DFT-r2SCAN run on AuAgSe (C2/m, monoclinic) finished: elastic constant (C11) = 46.7 GPa, elastic constant (C12) = 18.8 GPa, elastic constant (C13) = 20.5 GPa, elastic constant (C22) = 39.0 GPa, elastic constant (C23) = 37.7 GPa, elastic constant (C33) = 76.5 GPa
r2SCAN+rVV10 run on PtCs2TeSe (Imm2, orthorhombic) finished: energy of formation = -1.0 eV per atom
r2SCAN+rVV10 run on AgSb5 (Cmmm, orthorhombic) finished: interband ε2 (0.5 eV) = 98, interband ε2 (0.75 eV) = 63, interband ε2 (1 eV) = 42, interband ε2 (1.25 eV) = 42, interband ε2 (1.5 eV) = 46, interband ε2 (2 eV) = 23
DFT-r2SCAN run on BiSc2P (R-3m, rhombohedral) finished: colour CIELAB (L*) = 71, colour CIELAB (a*) = 0.00, colour CIELAB (b*) = -6, colour CIELAB (C*) = 6
DFT-r2SCAN run on IrLaGe2 (Cmcm, orthorhombic) finished: absorption of a small sphere in water (400 to 700 nm) = 18 μm²/μm³, absorption of a small sphere in water (700 to 1350 nm) = 7.5 μm²/μm³
r2SCAN+rVV10 run on Pb2AgHCl6 (P21/c, monoclinic) finished: nearest neighbours (H–Cl) = 1.55 Å, nearest neighbours (Ag–Cl) = 2.62 Å, nearest neighbours (Pb–Cl) = 2.81 Å
r2SCAN+U run on MoSb4O12 (I4/mmm, tetragonal) finished: sizes of spin moments (with spin-orbit coupling, Mo) = 1.33 μB
r2SCAN+SOC run on Si (P21/m) finished: valence spin splitting = 0.00 meV, valence spin splitting coefficient α = 0.00 eV Å, conduction spin splitting = 0.00 meV, conduction spin splitting coefficient α = 0.00 eV Å
r2SCAN+rVV10 run on Tl2AsOF5 (I4mm) finished: energy above hull = 30 meV/atom, cohesive energy = 3.71 eV/atom, density = 6.57 g/cm³, formation energy with spin-orbit coupling = -1.993 eV/atom
r2SCAN shifted to the HSE06 gap run on Li3B5O8(OH)2 (P41212) finished: refractive index at long wavelengths = 1.56, electronic permittivity = 2.43, refractive index at 589 nm = 1.57, birefringence at long wavelengths = 0.002, birefringence at 589 nm = 0.002, Abbe number = 93
DFT-r2SCAN run on Ni12Ti (I4/mmm, tetragonal) finished: shear modulus = 76.6 GPa, Young's modulus = 204 GPa, Poisson ratio = 0.33, density = 8.57 g/cm³, hydrostatic bulk modulus = 205 GPa, universal anisotropy index = 0.28
DFT-r2SCAN run on Hf5Sn2C3 (R-3m) finished: states at Fermi level with spin-orbit coupling = 0.26 per eV per atom
DFT-r2SCAN run on In6Sc5Ca (Immm, orthorhombic) finished: field gradient Vzz (Ca) = -0.42 ×10²¹ V/m², field gradient's asymmetry (Ca) = 0.80, quadrupole coupling size (Ca) = 0.417 MHz, highest NQR line (Ca) = 0.083 MHz
DFT-r2SCAN run on GaF3 (R-3c, rhombohedral) finished: mean electron mass = 0.51 electron masses
DFT-r2SCAN run on ZnZr6Mg (P4/mmm, tetragonal) finished: field gradient Vzz (Mg) = -0.04 ×10²¹ V/m², field gradient Vzz (Zn) = -0.11 ×10²¹ V/m², field gradient's asymmetry (Zn) = 0.00, quadrupole coupling size (Zn) = 0.313 MHz, highest NQR line (Zn) = 0.094 MHz
DFT-r2SCAN run on Co3Sn2S2 (R-3m) finished: reflectance (450 nm) = 43 %, reflectance (550 nm) = 42 %, reflectance (633 nm) = 43 %, reflectance (650 nm) = 43 %